DFT results

* β-Si3N4, neutral N vacancy (VN) (site 1 of 2), 28-atom host supercell: PBEsol (remark: doubtful) net spin moment of the cell 0.303 μB, largest spin moment on one atom 0.020 μB
* AlGaO3 (space group R3c, No. 161), Al-site Pb (PbAl), 1 out of 8: PBE net spin moment of the cell 0.926 μB, largest spin moment on one atom 0.124 μB
* NiBrI (space group R3m), Se substituting for I, 1 in 8: LDA (remark: doubtful: the moment doesn't fit the electron count, so bands are partly filled on this k-mesh) net spin moment of the cell 0.778 μB, largest spin moment on one atom 1.161 μB
* V2S2SeTe (space group P3m1), In substituting for V (next to 3 Se and 3 Te), 25% In: HSE03 net spin moment of the cell 3.239 μB, largest spin moment on one atom 1.218 μB
* WO3 (space group P21/c, No. 14), O-site N (NO) (site 2 of 3), 4.17% N doping: optB86b-vdW net spin moment of the cell 1 μB, largest spin moment on one atom 0.457 μB
* layered MnLi2O3, O-site N (NO) (site 2 of 2), 1 out of 18: r2SCAN net spin moment of the cell 1 μB, largest spin moment on one atom 2.480 μB
* Bi2Sb2Se3Te3, Te-site I (ITe) (site 2 of 3) in a sheet, 1 out of 6: HSEsol (remark: doubtful) net spin moment of the cell 0.000 μB, largest spin moment on one atom 0.000 μB
* SnMg4GeSi2N8 (space group P1, No. 1), Si-site Ga (GaSi) (site 1 of 2), 1 out of 4: r2SCAN net spin moment of the cell 1 μB, largest spin moment on one atom 0.239 μB
* VOCl (space group Pmmn, No. 59), neutral Cl vacancy (Vac_Cl), biaxial ε∥ = +1.5% on (001), 24 atoms/cell: r2SCAN+D3(BJ)-ATM net spin moment of the cell 17 μB, largest spin moment on one atom 1.753 μB
* Cd3SSe2 (space group Cm, No. 8), neutral Cd vacancy (VCd) (site 4 of 6), 36-atom host supercell: vdW-DF (remark: doubtful: the moment doesn't fit the electron count, so bands are partly filled on this k-mesh) net spin moment of the cell 1.007 μB, largest spin moment on one atom 0.209 μB
* HfZr2TiO8 (space group P2), As substituting for O (site 4 of 4), 12.5% As: mBJ (remark: doubtful) net spin moment of the cell 0.200 μB, largest spin moment on one atom 0.067 μB
* GaAl3As4 (space group Amm2), neutral As vacancy (next to 4 Al), 32-atom cell: PBE (remark: doubtful) net spin moment of the cell 0.445 μB, largest spin moment on one atom 0.151 μB
* MoW2Si6 (space group C222, No. 21), Mo-site Mn (MnMo), 1 out of 4: r2SCAN (remark: doubtful: the moment doesn't fit the electron count, so bands are partly filled on this k-mesh) net spin moment of the cell 1.15 μB, largest spin moment on one atom 1.846 μB
* ordered HgS0.8Te0.2 (space group I-4m2, No. 119), Te-site P (PTe), 1 out of 5: LDA (remark: doubtful) net spin moment of the cell 0.000 μB, largest spin moment on one atom 0.000 μB
* CuCsO2 (space group Cmcm, No. 63), Cu-site Zn (ZnCu), 25% Zn doping: PBEsol+U net spin moment of the cell 1 μB, largest spin moment on one atom 0.225 μB
* ordered Mg0.75Zn0.25O (space group R-3m, No. 166), neutral Zn vacancy (VZn), 32-atom host supercell: LDA net spin moment of the cell 1.996 μB, largest spin moment on one atom 0.231 μB
* Zn2Hg2S3Se (space group P3m1, No. 156), neutral Se antisite on the Hg site (SeHg) (next to 3 S and 1 Se), 32-atom host supercell: PBE net spin moment of the cell 2 μB, largest spin moment on one atom 0.932 μB
* 2H-WSSe (space group P63mc, No. 186), S-site Cl (ClS), 1 out of 8: PBE+D3(BJ) (remark: doubtful) net spin moment of the cell 0.182 μB, largest spin moment on one atom 0.039 μB
* zinc-blende ZnSe, neutral Zn vacancy (VZn), 32-atom host supercell: RPBE (remark: doubtful: the moment doesn't fit the electron count, so bands are partly filled on this k-mesh) net spin moment of the cell 0.692 μB, largest spin moment on one atom 0.098 μB
* Sc3InN4 (space group I4/mmm), neutral In vacancy, 32-atom cell: PBEsol (remark: doubtful) net spin moment of the cell 0.249 μB, largest spin moment on one atom 0.034 μB
* MgKAs (space group P4/nmm, No. 129), Mg-site Cu (CuMg), 1 out of 8: PBE (remark: doubtful) net spin moment of the cell 0.332 μB, largest spin moment on one atom 0.050 μB
* BAs (space group I-4m2, No. 119), B-site C (CB), 6.25% C-doped, under -0.8% (001) epitaxial strain: PBE (remark: doubtful) net spin moment of the cell 0.331 μB, largest spin moment on one atom 0.029 μB
* AlSc2YN4 (space group R3m, No. 160), neutral Al vacancy (VAl), 32-atom host supercell: LDA (remark: doubtful) net spin moment of the cell 0.263 μB, largest spin moment on one atom 0.040 μB
* CrO3 (space group Ama2, No. 40), O-site P (PO) (site 3 of 3), 16.7% P-doped, under -1.2% (001) epitaxial strain: LDA+U net spin moment of the cell 5 μB, largest spin moment on one atom 2.795 μB
* ordered Mg0.25Zn0.75Te (space group Pmm2, No. 25), Zn-site Sb (SbZn) (site 2 of 2), 1 out of 12: r2SCAN net spin moment of the cell 1 μB, largest spin moment on one atom 0.287 μB
* Cd6S5Te (space group P3m1, No. 156), Cd-site Li (LiCd) (site 4 of 6), 16.7% Li doping: PBEsol (remark: doubtful) net spin moment of the cell 0.435 μB, largest spin moment on one atom 0.206 μB
* wurtzite AlN (space group P63mc, No. 186), Al-site Sn (SnAl), 1 out of 24: vdW-DF-cx net spin moment of the cell 0.926 μB, largest spin moment on one atom 0.215 μB
* alpha-cristobalite SiO2 (space group P41212), neutral Si vacancy, 24-atom cell: PBE+D4 net spin moment of the cell 4 μB, largest spin moment on one atom 0.936 μB
* ordered AlAs0.5Sb0.5 (space group P3m1, No. 156), neutral As vacancy (VAs), 36-atom host supercell: r2SCAN+rVV10 (remark: doubtful) net spin moment of the cell 0.319 μB, largest spin moment on one atom 0.014 μB
* GeSi2N4 (space group P21/m, No. 11), neutral Si vacancy (VSi) (site 2 of 2), 28-atom host supercell: PBEsol net spin moment of the cell 4.001 μB, largest spin moment on one atom 0.651 μB
* GeO2 (space group I41/amd, No. 141), O-site P (PO), 1 out of 20: PBE net spin moment of the cell 1 μB, largest spin moment on one atom 0.400 μB
* Ta2O5 (space group Cmmm, No. 65), neutral O vacancy (VO) (site 1 of 3), 28-atom host supercell: r2SCAN (remark: doubtful: the moment doesn't fit the electron count, so bands are partly filled on this k-mesh) net spin moment of the cell 1.188 μB, largest spin moment on one atom 0.257 μB